Simulation summary

aqueous equilibrium [NiCl3(H2O)3]⁻ ⇌ [NiCl3(OH)(H2O)]²⁻ + H2O + H⁺ | LC-ωPBE-D3(BJ)/SMD//B3LYP-D4 with no outer waters and a literature proton hydration energy (remark: the same calculation in ωB97M-V/SMD missed its lab check; the method's mean absolute error on like measurements is 4.1 log units; a species may have a lower form) | ionisation constant pKa at 25 °C 16.9
the aqueous equilibrium [Hf(HO2)(OH)3(H2O)2] ⇌ [Hf(O2)(OH)3(H2O)2]⁻ + H⁺, ligand, in any protonation state: peroxide | ωB97M-V/SMD//B3LYP-D4 with 12 explicit outer waters (remark: this method missed its lab check; the method's mean absolute error on like measurements is 1.6 log units) | ionisation constant pKa at 25 °C 5.9 | standard Gibbs free energy of reaction at 25 °C 33.6 kJ/mol